Simulation summary

Q: What does r²SCAN ΔSCF on r²SCAN+rVV10 geometries give for a surface Hf atom (bonded to 6 O, and to N of the adsorbate; 1.9 Å below the adsorbate-free surface's top heavy atom) beside intact adsorbed pyridine on hydroxylated monoclinic HfO2(-111), with 2.3 terminal OH, 2.3 bridging OH and 2.3 H2O per nm² (coverage 0.76 per nm²) (remark: its lab check passed, but had no case like this; its calibration, in a metal, may not carry over; less sure for a transition metal in a compound)?
A: The Hf 4f7/2 BE (vs. E<sub>vac</sub> of the adsorbate-free surface, one-point calibration to experiment) is 21.07 eV.

Task: estimate the r²SCAN ΔSCF on r²SCAN+rVV10 geometries result for a Hf atom (in a molecule with no bond to the surface; bonded to 2 Cl and 10 C) of intact adsorbed HfCp2Cl2 on β-Si<sub>3</sub>N<sub>4</sub>(0001) slab terminated by 6.0 NH<sub>2</sub> and 6.0 NH per square nanometer of surface (coverage = 0.67/nm2) (remark: its lab check passed, but had no case like this; its calibration, in a metal, may not carry over; less sure for a transition metal in a compound).
Answer: Hf 4f7/2 BE (vs. E<sub>vac</sub> of the adsorbate-free surface, one-point calibration to experiment) 21.07 eV

Q: What does PBEsol ΔSCF on r²SCAN+rVV10 geometries give for a Hf atom (bonded to 4 Cl and H) of intact adsorbed HfCl4 on H-terminated Ge(100)-(2×1) (one H per dimer atom) (coverage = 0.78/nm2) (remark: its lab check passed, but had no case like this; its calibration, in a metal, may not carry over; less sure, as electrons probably drifted into a level that the hole pulls down; less sure for a transition metal in a compound)?
A: The Hf 4f7/2 BE (vs. E<sub>vac</sub> of the adsorbate-free surface, one-point calibration to experiment) is 21.84 eV.

Task: estimate the PBEsol ΔSCF on r²SCAN+rVV10 geometries result for a Hf atom (bonded to 4 Cl, and to 2 N of the surface) of intact adsorbed HfCl4 on GaN(10-10), with one NH2 on each top Ga and one H on each top N (coverage 1.01 per nm²) (remark: its lab check passed, but had no case like this; its calibration, in a metal, may not carry over; less sure for a transition metal in a compound).
Answer: Hf 4f7/2 BE (vs. E<sub>vac</sub> of the adsorbate-free surface, one-point calibration to experiment) 20.68 eV

Task: estimate the PBEsol ΔSCF on r²SCAN+rVV10 geometries result for a Hf atom (bonded to 4 O, and to O of the surface) of intact adsorbed Hf(OtBu)4 on Ru(0001) with a quarter monolayer of atomic oxygen adsorbed at hcp hollows in a (2×2) arrangement (coverage = 0.57/nm2) (remark: its lab check passed, but had no case like this; its calibration, in a metal, may not carry over; a bond of the surface opens; less sure for a transition metal in a compound).
Answer: binding energy of the Hf 4f7/2 photoemission line (zero at the Fermi level, calibrated using one measured line) 15.49 eV

Task: estimate the PBEsol ΔSCF on r²SCAN+rVV10 geometries result for a Hf atom (in C4H11HfO2; bonded to H and 2 O, and to 2 O of the surface) of the adsorbed product of the step O-Hf(OEt)3* → O-HfH(OEt)2* + MeCH=O (earlier: Hf(OEt)4 monomer binds at O-H and loses OEt as EtOH) on α-cristobalite SiO<sub>2</sub>(101) surface with 4.9 single silanol groups per nm² (coverage = 0.61/nm2) (remark: its lab check passed, but had no case like this; its calibration, in a metal, may not carry over; the product may have lower forms; less sure for a transition metal in a compound).
Answer: Hf 4f7/2 BE (vs. E<sub>vac</sub> of the adsorbate-free surface, one-point calibration to experiment) 21.53 eV

Task: estimate the r²SCAN ΔSCF on r²SCAN+rVV10 geometries result for a Hf atom (bonded to 4 N, and to N of the surface) of intact adsorbed Hf(NMe2)4 on AlN(10-10) with 1 ML of NH<sub>2</sub> on Al and 1 ML of H on N (1 ML = one per top-layer atom of that element) (coverage = 1.08/nm2) (remark: its lab check passed, but had no case like this; its calibration, in a metal, may not carry over; less sure for a transition metal in a compound).
Answer: Hf 4f7/2 BE (vs. E<sub>vac</sub> of the adsorbate-free surface, one-point calibration to experiment) 18.94 eV

Task: estimate the PBEsol ΔSCF on r²SCAN+rVV10 geometries result for a Hf atom (in C4H12HfN2; bonded to 2 N, and to 3 O of the surface) of the adsorbed product of the step Hf(NMe2)3* → Hf(NMe2)2* + NMe2* (earlier: Hf(NMe2)4 dissociates at its bond to NMe2) on pristine (-111) facet of m-ZrO<sub>2</sub> (coverage = 0.75/nm2) (remark: its lab check passed, but had no case like this; its calibration, in a metal, may not carry over; the product may have lower forms; less sure for a transition metal in a compound).
Answer: Hf 4f7/2 BE (vs. E<sub>vac</sub> of the adsorbate-free surface, one-point calibration to experiment) 21.39 eV

Task: estimate the PBEsol ΔSCF on r²SCAN+rVV10 geometries result for a Hf atom (bonded to 4 Cl, and to O of the surface) of intact adsorbed HfCl4 on Si<sub>0.5</sub>Ge<sub>0.5</sub>(100) with Si–OH and Ge–H on every dimer, alternating sides along the dimer row (coverage = 0.82/nm2) (remark: its lab check passed, but had no case like this; one random arrangement of the alloy; its calibration, in a metal, may not carry over; less sure, as electrons probably drifted into a level that the hole pulls down; less sure for a transition metal in a compound).
Answer: Hf 4f7/2 BE (vs. E<sub>vac</sub> of the adsorbate-free surface, one-point calibration to experiment) 21.80 eV

Task: estimate the r²SCAN ΔSCF on r²SCAN+rVV10 geometries result for a Hf atom (in Cl2Hf; bonded to 2 Cl, and to 3 O of the surface) of the adsorbed product of the step O-H* + O-HfCl3* → (O)2HfCl2* + HCl (earlier: HfCl4 binds at O-H and loses Cl as HCl) on surface-hydroxylated (0001) α-Al<sub>2</sub>O<sub>3</sub> (areal density of bridging OH = 15.3 nm⁻²) (coverage = 0.73/nm2) (remark: its lab check passed, but had no case like this; its calibration, in a metal, may not carry over; the product may have lower forms; less sure for a transition metal in a compound).
Answer: Hf 4f7/2 BE (vs. E<sub>vac</sub> of the adsorbate-free surface, one-point calibration to experiment) 20.70 eV

Task: estimate the r²SCAN ΔSCF on r²SCAN+rVV10 geometries result for a Hf atom (bonded to 3 N and 5 C) of intact adsorbed HfCp(NMe2)3 on bare NiSi(010), in the setting Pnma, whose b is the shortest axis (coverage 0.44 per nm²) (remark: its lab check passed, but had no case like this; the thin slab distorts; the surface is metastable, as it has a lower form; its calibration, in a metal, may not carry over; less sure for a transition metal in a compound).
Answer: binding energy of the Hf 4f7/2 photoemission line (zero at the Fermi level, calibrated using one measured line) 16.19 eV